DFT results

According to r²SCAN, SnRh₆Cr (P4/mmm) has an a-axis lattice constant of 3.847 Å and a length of lattice vector c of 7.712 Å.

According to r²SCAN, Pt substituting for Rh in V6RhCu (Pm-3) (1 in 4) has an a-axis lattice constant of 4.717 Å, an average nearest-neighbor distance at the 12-coordinate dopant site of 2.652 Å and a relative variation of the volume per atom of 0.356 %.

At the r²SCAN level, In substituting for Cd (site 1 of 2) in Cd2Zn2S3Se (R3m) (1 in 8) shows an a-axis lattice constant of 4.030 Å, a length of lattice vector c of 40.08 Å, an average nearest-neighbor distance at the 4-coordinate dopant site of 2.560 Å and a relative variation of the volume per atom of 1.165 %.

According to r²SCAN, the Si_P defect in CuNaCsP (P2₁/m) (sublattice concentration 1/8) has an a-axis lattice constant of 6.552 Å, a b-axis length of 5.306 Å, a length of lattice vector c of 6.726 Å, an average nearest-neighbor distance at the 2-coordinate dopant site of 2.274 Å and a relative variation of the volume per atom of 1.357 %.

According to r²SCAN, CuAg₂ (P3m1) has an a-axis lattice constant of 2.826 Å and a length of lattice vector c of 20.14 Å.

According to r²SCAN, the Ta_Ti defect in Ti₂CrGe₂ (P4/mbm) (sublattice concentration 1/12) has an a-axis lattice constant of 6.425 Å, a length of lattice vector c of 3.609 Å, an average nearest-neighbor distance at the 6-coordinate dopant site of 2.663 Å and a relative variation of the volume per atom of 0.267 %.

At the r²SCAN level, the H_O defect (site 3 of 3) in Sr₂SnO₄ (strontium orthostannate) (P4₂/ncm) (sublattice concentration 1/16) shows an a-axis lattice constant of 5.853 Å, a length of lattice vector c of 12.55 Å, a mean shortest interatomic distance from the doping site of 2.361 Å and a relative variation of the volume per atom of 2.599 %.

According to r²SCAN, the Hf_Ti defect in Ni₂TiSi₆ (P3̄m1) (sublattice concentration 1/4) has an a-axis lattice constant of 3.705 Å, a length of lattice vector c of 10.76 Å, an average nearest-neighbor distance at the 8-coordinate dopant site of 2.700 Å and a relative variation of the volume per atom of 0.999 %.

According to r2SCAN+D3(BJ), the O_Se defect (site 3 of 4) in TaSe₂ (tantalum diselenide) (P6̄m2) (3.12% O substitution) has an a-axis lattice constant of 3.435 Å, a length of lattice vector c of 25.67 Å, an average nearest-neighbor distance at the 3-coordinate dopant site of 2.066 Å and a relative variation of the volume per atom of -0.791 %.

According to HSE, the Fe_Sc defect in perovskite yttrium scandate (25% Fe substitution) has an a-axis lattice constant of 5.666 Å, a b-axis length of 7.855 Å, a length of lattice vector c of 5.375 Å, an average nearest-neighbor distance at the 6-coordinate dopant site of 2.039 Å and a relative variation of the volume per atom of -1.924 %.

At the GGA-PBEsol level, the Se_Te defect in SnSTe (I4₁md) (sublattice concentration 1/8) shows an a-axis lattice constant of 7.583 Å, a length of lattice vector c of 11.08 Å, an average nearest-neighbor distance at the 4-coordinate dopant site of 2.899 Å and a relative variation of the volume per atom of -0.814 %.

According to r²SCAN, the Cu_Zn defect (site 4 of 4) in Zn₄Hg₃Te₇ (Cm) (sublattice concentration 1/12) has an a-axis lattice constant of 7.674 Å, a b-axis length of 4.430 Å, a length of lattice vector c of 25.75 Å, an average nearest-neighbor distance at the 4-coordinate dopant site of 2.597 Å and a relative variation of the volume per atom of -0.909 %.

At the r²SCAN level, VTi₂CN₂ (I4mm) shows an a-axis lattice constant of 2.979 Å and a length of lattice vector c of 12.68 Å.

According to r²SCAN, Fe₃Ta₂Ti (P4/mmm) (remark: doubtful) has an a-axis lattice constant of 3.035 Å and a length of lattice vector c of 9.112 Å.

At the r²SCAN level, AlGa₃Rh₄La₂ (P4̄m2) shows an a-axis lattice constant of 4.312 Å and a length of lattice vector c of 10.12 Å.

According to r²SCAN, Al₂Cr (I4₁/amd) has an a-axis lattice constant of 3.848 Å, a length of lattice vector c of 23.76 Å, a density of 4.001 g cm⁻³, a mean nearest-neighbour (NN) spacing of 2.687 Å and a shortest nearest-neighbor distance of 2.667 Å.

According to r²SCAN, the N_As defect (site 1 of 2) in Al₈P₃As₂Sb₃ (Cm) (sublattice concentration 1/4) has an a-axis lattice constant of 26.45 Å, a b-axis length of 4.022 Å, a length of lattice vector c of 6.999 Å, an average nearest-neighbor distance at the 4-coordinate dopant site of 2.051 Å and a relative variation of the volume per atom of -4.404 %.

According to r²SCAN, the Ag_Au defect in In₃Au₂ (P3̄m1) (25% Ag substitution) has an a-axis lattice constant of 4.600 Å, a length of lattice vector c of 6.331 Å, an average nearest-neighbor distance at the 11-coordinate dopant site of 3.141 Å and a relative variation of the volume per atom of -0.181 %.

According to r²SCAN, the Y_Sc defect (site 2 of 2) in Al₂InSc₂N₅ (I4mm) (sublattice concentration 1/10) (remark: doubtful: the cells may differ in a second way, such as a distortion that only some of them made, so their differences needn't come from the stated change) has an a-axis lattice constant of 3.165 Å, a length of lattice vector c of 21.80 Å, an average nearest-neighbor distance at the 6-coordinate dopant site of 2.327 Å and a relative variation of the volume per atom of 2.818 %.

At the GGA-PBEsol level, the As_O defect (site 5 of 6) in TiHf₃Sr₄O₁₂ (P1̄) (sublattice concentration 1/24) shows an a-axis lattice constant of 5.776 Å, a b-axis length of 5.806 Å, a length of lattice vector c of 8.119 Å, an average nearest-neighbor distance at the 2-coordinate dopant site of 2.493 Å and a relative variation of the volume per atom of 4.138 %.

According to r²SCAN, LaFe2Ga9 (P6/mmm) has an a-axis lattice constant of 7.838 Å and a length of lattice vector c of 3.829 Å.

According to r²SCAN, Ga5P4Sb (R3m) has an a-axis lattice constant of 3.949 Å and a length of lattice vector c of 48.47 Å.

According to r²SCAN, Cu₄NiIr (P4/mmm) has an a-axis lattice constant of 2.596 Å, a length of lattice vector c of 10.54 Å, a density of 11.80 g cm⁻³, a mean nearest-neighbour (NN) spacing of 2.504 Å and a shortest nearest-neighbor distance of 2.462 Å.

At the r²SCAN level, Ge substituting for In (8-fold site) in Sr3Mg2In9 (C2/m) (1 in 18) shows an a-axis lattice constant of 15.18 Å, a b-axis length of 11.05 Å, a length of lattice vector c of 4.809 Å, an average nearest-neighbor distance at the 8-coordinate dopant site of 3.133 Å and a relative variation of the volume per atom of -0.786 %.